Ir(acac)(CO)₂(ads) → Ir(CH₃C(O)CC(CH₃)O)(CO)₂(ads) + H(ads) on Ir(211) at a preadsorbed CO coverage of 7.7 nm⁻², 1.82 nm² cell, acac: acetylacetonate / optB88-vdW//rev-vdW-DF2 (remark: the same calculation in rev-vdW-DF2 missed its lab check on clean surfaces' barriers; an adsorbed state may be short-lived; it may split as it lands; the barrier may be far too high, as the path may not begin at the reactant's lowest pose) / reaction barrier measured from the adsorbed reactant 0.76 eV
a-Ga-Zn-O (cation ratio Ga:Zn = 2:1), Ga atom (bonded to 4 O; 3.97 Å from the defect) at interstitial H (charge +1; as a hydroxyl; nearest metals Ga at 2.4 Å, Ga at 2.4 Å, Ga at 2.6 Å, Ga at 2.9 Å and Ga at 2.9 Å) / r²SCAN (remark: not checked against measurements; a learned potential made the glass; includes a lasting rearrangement of the glass; without the cell's charged background, about 0.2 eV higher per unit of positive charge; with the core hole its sign may differ) / Ga 1s binding energy shift in the initial-state approximation, relative to the Ga mean in the pristine film -0.05 eV / Ga 1s BE shift (initial state only, same atom, defective minus pristine) -0.13 eV
monoclinic ZrO2 (space group P21/c), C on O's site next to Cl on O's site, charge -2, spin 1/2, on the O site with 4 Zr at a mean 2.21 Å and the O site with 3 Zr at a mean 2.09 Å, about C1 symmetry, nucleus: Zr with 6 O at 2.11 to 2.28 Å and 1 Cl at 2.41 Å, with the most spin / HSE06 / Voronoi spin population of the atom 0.388 electrons / PAW-sphere s spin population of the atom 0.031 electrons / d-projected spin magnetization within the atom's PAW sphere 0.286 electrons / f-electron spin density integrated over the atomic PAW sphere 0.001 electrons
SiH₄* dissociation into SiH₃* and H* on the Si-terminated (112) surface of tetragonal MoSi₂ with 4.8 preadsorbed Cl atoms per nm², A = 1.24 nm² / rev-vdW-DF2 (remark: this method missed its lab check on clean surfaces' barriers; the surface itself rearranges; the layer rearranges into a higher form than its reference, and a lower one may exist; the saddle has no imaginary mode on a rigid slab) / reverse barrier referenced to the products adsorbed separately 0.53 eV
orthorhombic Hf0.5Zr0.5O2 between W(001) electrodes with 6.0 more O per nm², O atom (bonded to 1 Hf at 2.05 Å and 2 W at 2.07 to 2.14 Å; 0.1 Å from the defect's centre; 1.4 Å outside the electrode's outer plane that the polarization points away from) at an O vacancy (1.4 Å outside the electrode's outer plane that the polarization points away from) in a stack / PBEsol ΔSCF on r2SCAN geometries (remark: atoms' shifts narrowly missed their lab check; one small model of the interface; the stack has a lower, rebuilt form; atoms move off their sites; the defect has rebonded away from its first site; the oxide's binding energies are probably too high) / O 1s CEBE (zero at E_F, scale calibrated to one measured line) 530.73 eV
TaB₂ (space group P6/mmm, hexagonal), vacancy-assisted vanadium migration, on the Ta sublattice, in a pair with one Ta vacancy / RPBE on r2SCAN geometries (remark: the same calculation in r2SCAN missed its lab check) / Q at fixed vacancy concentration 5.44 eV
Si(110) covered with hydrogen except at the reacting site, band of the twist of SiH2 bonded to Ge and Si (mixed with the rock of SiH3 bonded to Si; one mode per cell) at the reacting site after the step Si2H6(g) → Si2H5* + H* (at two bonded surface atoms (bare Si and bare Ge)), simulation cell of 1.3 nm² / PBEsol (remark: not checked against measurements; the product may have lower forms; rough, from few k-points) / infrared intensity per cell, sum of the two in-plane polarizations 4.3 km/mol
amorphous In-Ga-Zn-O (In:Ga:Zn = 3:2:1), In atom (bonded to 5 O at 2.10 to 2.17 Å), no defects, quench #4 / r²SCAN (remark: such values missed their lab check, which had only other elements; a learned potential made the glass) / C_Q(¹¹⁵In) 250 MHz / EFG asymmetry parameter η 0.41
MgO, vacancy on the Mg sublattice, N↑ − N↓ equivalent to 4 μB at q = +2 and 3 μB at q = +1 / HISS (remark: the spin is unsure; such values missed their lab check) / energy released on relaxing charge state +2 from the equilibrium geometry of charge state +1 to its own 1.29 eV / dimensionless Huang–Rhys coupling constant S for the defect relaxing in charge state +2 from its charge +1 geometry 20 / effective vibrational energy ħΩ of the charge +2 state along the +2/+1 configuration coordinate 56 meV / energy released on relaxing charge state +1 from the equilibrium geometry of charge state +2 to its own 1.34 eV / dimensionless Huang–Rhys coupling constant S for the defect relaxing in charge state +1 from its charge +2 geometry 20 / effective vibrational energy ħΩ of the charge +1 state along the +2/+1 configuration coordinate 62 meV
monoclinic HfO2 (space group P21/c), F on O's site next to In on Hf's site, charge +1, spin 1/2, on the O site with 3 Hf at a mean 2.08 Å, about C1 symmetry, nucleus: O with 3 Hf at 2.04 to 2.19 Å, 2.77 Å from the atom with the most spin / r2SCAN on HSE06 geometries (remark: in a test radical the isotropic part was over 25% off the all-electron value) / ¹⁷O isotropic hyperfine coupling constant -11.2 MHz / axial component of the ¹⁷O hyperfine tensor, (A∥ − A_iso)/2 -10.9 MHz
C on O's site near the interface of amorphous HfO2 on amorphous InGaZnO4, 1.0 Å into the amorphous InGaZnO4 from interface 2 / TASK (remark: one site in one model; shallow levels aren't counted; includes a wider rearrangement of the stack) / stable charge state at the VBM of amorphous InGaZnO₄ 6 e / thermodynamically stable charge state for E_F at the a-InGaZnO₄ CBM 4 e
an N dangling bond (backed by two Si and one Ga) near the interface of Si3N4 on the polar faces of GaN, 1.3 Å into the amorphous Si3N4 from interface 1, the Ga face, (0001), of GaN against Si3N4 / HISS (remark: one site in one model; the carrier is trapped on other atoms nearby; the same calculation in HSE06 missed its lab check) / E(0/-1) − E_V, with E_V of GaN 1.47 eV
GaP, Ga-site Ca / DD-RSH-CAM (remark: a charge may not be stable; this method missed its lab check on levels) / zero-phonon line (ZPL) for electron capture at q = 0 1.82 eV / reorganization energy for electron capture by the q = 0 defect 0.32 eV / mean phonon energy ħω for electron capture at q = 0 25 meV / lower limit of the Huang-Rhys parameter for electron capture at q = 0 12.5 / classical barrier height E_b for radiationless electron capture at defect charge 0 1.80 eV / photoluminescence peak energy for radiative recombination of a conduction-band electron with the defect in charge state 0 1.51 eV
short-circuited Mo(110)/Hf₀.₅Zr₀.₅O₂(001)/Mo(110) capacitor with a polar Pca2_1 film, 8 cation planes thick, ordered alloy, bcc Mo strained to fit the film, abrupt single-domain model, polarization counted from cubic fluorite, with W in place of all the outermost cations and 1 O added for each outermost cation at its top interface, polarized away from the top interface / LDA on r2SCAN+rVV10 geometries (remark: not checked against measurements; the film became distorted at an interface) / Φ_n(top interface) − Φ_n(stoichiometric top interface) 0.80 eV
I-doped ZnSe (F-43m, 6.25% of Se sites substituted, 1.4×10²¹ cm⁻³), periodic charge-neutral doping, pristine r2SCAN lattice constants, SOC not included / r²SCAN (remark: not checked against measurements; the sampled k-points may miss some valleys) / E_F − E_C (undoped host with the same number of electrons in jellium) 1.354 eV
unsupported (101̄0) film of hexagonal (P-3m1) La₂O₃, 8 cation layers thick, pristine surface, indexed using lattice parameters 3.9, 3.9 and 6.1 Å / r2SCAN+rVV10 (remark: not checked against measurements; the k-mesh can miss a band edge) / electron affinity from the bulk band edge for the surface with the higher vacuum level 1.44 eV / χ (bulk CBM, lower-E_vac side) 1.40 eV